First-principles data

Formula	System	Functional	Remark	Binding energy of occupied level 7 (counted from the highest, with levels of like energy grouped) [eV]	Binding energy of occupied level 8 (counted from the highest, with levels of like energy grouped) [eV]	Binding energy of occupied level 9 (counted from the highest, with levels of like energy grouped) [eV]	Binding energy of occupied level 10 (counted from the highest, with levels of like energy grouped) [eV]	Binding energy of occupied level 11 (counted from the highest, with levels of like energy grouped) [eV]	Binding energy of occupied level 12 (counted from the highest, with levels of like energy grouped) [eV]
gaseous Ti(C5Me5)(OMe)3	name: trimethoxo(pentamethylcyclopentadienyl)titanium	G0W0@ωB97X-D3(BJ)//ωB97X-D3(BJ)	not checked against measurements	11.7	11.8	12.6	13.3	13.6	13.8
gaseous PtI4	name: platinum tetraiodide	G0W0@ωB97X-D3(BJ)//ωB97X-D3(BJ)	not checked against measurements	9.6	9.6	10.2	10.9	11.2	11.4
gaseous Nb(NH2)5	name: pentaamidoniobium	G0W0@ωB97X-D3(BJ)//ωB97X-D3(BJ)	not checked against measurements	13.4	15.3	16.0	16.2	25.1	25.8
gaseous GeMe2(vinyl)	name: dimethyl(vinyl)germanium	G0W0@ωB97X-D3(BJ)//ωB97X-D3(BJ)	not checked against measurements	14.0	14.4	15.1	16.1	16.5	19.0